Q: What does r²SCAN give for O vacancy with added F near the amorphous Al<sub>2</sub>O<sub>3</sub>/amorphous In<sub>3</sub>GaZn<sub>2</sub>O<sub>8</sub> interface (6.7 angstroms inside the In<sub>3</sub>GaZn<sub>2</sub>O<sub>8</sub> (amorphous) from interface 2) (remark: one site in one model; shallow levels aren't counted)?
A: The stable charge across the gap of amorphous In3GaZn2O8 is 1 e.

Task: estimate the HISS result for O-vacancy defect near the interface of an amorphous HfO<sub>2</sub> film on amorphous In<sub>3</sub>GaZn<sub>2</sub>O<sub>8</sub> (interface 2, depth 1.6 Å into a-In<sub>3</sub>GaZn<sub>2</sub>O<sub>8</sub>, CN(Hf) = 1, CN(In) = 2, CN(Zn) = 1) (remark: one site in one model; shallow levels aren't counted; includes a wider rearrangement of the stack; a lower structure may be missing).
Answer: stable charge across the gap of amorphous In3GaZn2O8 2 e